## Ru (space group P6$_3$/mmc, hexagonal), Pd randomly substituted for Ru, 12.0 per 100 lattice sites
r2SCAN on PBEsol geometries results
approximate relative contribution of ruthenium to the PDOS at E$_F$: 90 %
approximate relative contribution of palladium to the PDOS at E$_F$: 10 %